PBEsol+DMFT run on BaMnF4 [Cmc21, orthorhombic], Ni substituting for Mn, 1 in 4 (remark: not the ground state) finished: largest lasting moment of a d shell in the paramagnet = 4.913 μB, largest instantaneous moment of a d shell = 4.922 μB
PBEsol+DMFT run on VS [P-6m2], neutral H interstitial, 36-atom cell finished: largest lasting moment of a d shell in the paramagnet = 0.297 μB, largest instantaneous moment of a d shell = 1.900 μB
PBEsol+DMFT run on Ti3IrO [Cmcm, orthorhombic], Mn substituting for Ir, 1 in 6 finished: largest lasting moment of a d shell in the paramagnet = 0.295 μB, largest instantaneous moment of a d shell = 2.038 μB
PBEsol+DMFT run on Mg2Pt4Pd2B, film with its surfaces parallel to the (101) planes, about 9 Å thick ({111} on the underlying cubic axes), with Cd for the outermost Mg finished: largest lasting moment of a d shell in the paramagnet = 0.019 μB, largest instantaneous moment of a d shell = 0.651 μB, mass enhancement of the quasiparticles = 1.003
PBEsol+DMFT run on Zr2Ti2C3 [C2/m, monoclinic] finished: largest lasting moment of a d shell in the paramagnet = 0.099 μB, largest instantaneous moment of a d shell = 1.514 μB, mass enhancement of the quasiparticles = 1.071
PBEsol+DMFT run on dugganite-type Pb3Mn3P2TeO14, neutral antisite Te on the Pb sublattice, 46-atom cell (remark: not the ground state) finished: largest lasting moment of a d shell in the paramagnet = 4.844 μB, largest instantaneous moment of a d shell = 4.860 μB
PBEsol+DMFT run on K2Ag2TiS4 [C222, orthorhombic] finished: largest lasting moment of a d shell in the paramagnet = 0.015 μB, largest instantaneous moment of a d shell = 1.517 μB
PBEsol+DMFT run on K2AgCuF6 [I4/mmm], neutral F vacancy, 30-atom cell finished: largest lasting moment of a d shell in the paramagnet = 0.897 μB, largest instantaneous moment of a d shell = 0.991 μB
PBEsol+DMFT run on Nb2CoSi2 [C2/m, monoclinic] finished: largest lasting moment of a d shell in the paramagnet = 0.149 μB, largest instantaneous moment of a d shell = 1.732 μB, mass enhancement of the quasiparticles = 1.215
PBEsol+DMFT run on ScMnSi [P4/nmm, tetragonal] finished: largest lasting moment of a d shell in the paramagnet = 1.865 μB, largest instantaneous moment of a d shell = 2.561 μB
PBEsol+DMFT run on Ta2WMoP4 [P-6m2, hexagonal] finished: largest lasting moment of a d shell in the paramagnet = 0.069 μB, largest instantaneous moment of a d shell = 1.735 μB
PBEsol+DMFT run on Ti2SiGe3 [C222, orthorhombic], neutral vacant Si site, 36-atom cell finished: largest lasting moment of a d shell in the paramagnet = 0.166 μB, largest instantaneous moment of a d shell = 1.639 μB
PBEsol+DMFT run on NiPS [Pca21, orthorhombic] finished: largest lasting moment of a d shell in the paramagnet = 0.145 μB, largest instantaneous moment of a d shell = 1.067 μB, mass enhancement of the quasiparticles = 1.248
PBEsol+DMFT run on Co2AgCu [I4/mmm, tetragonal], (1 0 0) face, 5.3 Å film finished: largest lasting moment of a d shell in the paramagnet = 1.848 μB, largest instantaneous moment of a d shell = 1.943 μB
PBEsol+DMFT run on Ta2Mo [I4/mmm, tetragonal] finished: largest lasting moment of a d shell in the paramagnet = 0.081 μB, largest instantaneous moment of a d shell = 1.708 μB, mass enhancement of the quasiparticles = 1.044
PBEsol+DMFT run on Zr2Pt3PdSi4 [P-4m2, tetragonal] finished: largest lasting moment of a d shell in the paramagnet = 0.033 μB, largest instantaneous moment of a d shell = 0.781 μB
PBEsol+DMFT run on MnRhCoGe [F-43m, cubic], Ga substituting for Co, 25% Ga finished: largest lasting moment of a d shell in the paramagnet = 3.624 μB, largest instantaneous moment of a d shell = 3.765 μB
PBEsol+DMFT run on MnAl [P4/mmm], (101) surface, 12.8 Å film finished: largest lasting moment of a d shell in the paramagnet = 2.855 μB, largest instantaneous moment of a d shell = 3.173 μB
PBEsol+DMFT run on La2ZnVO6 [R-3] finished: largest lasting moment of a d shell in the paramagnet = 0.977 μB, largest instantaneous moment of a d shell = 1.530 μB
PBEsol+DMFT run on CaCu5-type YFe5 [P6/mmm] finished: largest lasting moment of a d shell in the paramagnet = 1.752 μB, largest instantaneous moment of a d shell = 2.337 μB
PBEsol+DMFT run on NbNi [P4/mmm, tetragonal], (1 1 0) face, 3.8 Å film finished: largest lasting moment of a d shell in the paramagnet = 0.212 μB, largest instantaneous moment of a d shell = 1.807 μB, mass enhancement of the quasiparticles = 1.274
PBEsol+DMFT run on MgScNi, film with its surfaces parallel to the (001) planes, about 8 Å thick (on the ordered crystal's own axes) finished: largest lasting moment of a d shell in the paramagnet = 0.039 μB, largest instantaneous moment of a d shell = 0.993 μB, mass enhancement of the quasiparticles = 1.049
PBEsol+DMFT run on VOBr2 [Immm, orthorhombic], 2D form, 1 layer finished: largest lasting moment of a d shell in the paramagnet = 1.080 μB, largest instantaneous moment of a d shell = 1.691 μB
PBEsol+DMFT run on rhombohedral Ni3Se2 finished: largest lasting moment of a d shell in the paramagnet = 0.093 μB, largest instantaneous moment of a d shell = 1.021 μB, mass enhancement of the quasiparticles = 1.552
PBEsol+DMFT run on TiVO4 [Imm2, orthorhombic], (0 1 0) face, 3.8 Å film finished: largest lasting moment of a d shell in the paramagnet = 0.788 μB, largest instantaneous moment of a d shell = 1.575 μB, mass enhancement of the quasiparticles = 4.398
PBEsol+DMFT run on CrSeBr [Pmmn], sheet, 2 layers finished: largest lasting moment of a d shell in the paramagnet = 3.289 μB, largest instantaneous moment of a d shell = 3.479 μB
PBEsol+DMFT run on Co3Ga [Fm-3m, cubic], Ni substituting for Co (next to 8 Co), 1 in 24 finished: largest lasting moment of a d shell in the paramagnet = 1.699 μB, largest instantaneous moment of a d shell = 1.919 μB
PBEsol+DMFT run on Co2NiCuAl4 [P4mm, tetragonal], Mn substituting for Ni, 1 in 4 finished: largest lasting moment of a d shell in the paramagnet = 0.602 μB, largest instantaneous moment of a d shell = 1.901 μB
PBEsol+DMFT run on monoclinic NiCo2Se4 [C2/m, monoclinic], (0 0 1) face, 10.5 Å film finished: largest lasting moment of a d shell in the paramagnet = 0.539 μB, largest instantaneous moment of a d shell = 1.536 μB, mass enhancement of the quasiparticles = 1.514
PBEsol+DMFT run on Mn2Cr3AlS8 [R-3m, rhombohedral], neutral interstitial S, 28-atom cell finished: largest lasting moment of a d shell in the paramagnet = 4.740 μB, largest instantaneous moment of a d shell = 4.768 μB
PBEsol+DMFT run on ZrNiCuSi2 [I-4m2], (100) surface, 5.6 Å film finished: largest lasting moment of a d shell in the paramagnet = 0.083 μB, largest instantaneous moment of a d shell = 0.972 μB, mass enhancement of the quasiparticles = 1.068
PBEsol+DMFT run on TaMoN [P4/nmm, tetragonal], Fe substituting for Mo, 1 in 8 finished: largest lasting moment of a d shell in the paramagnet = 0.631 μB, largest instantaneous moment of a d shell = 1.815 μB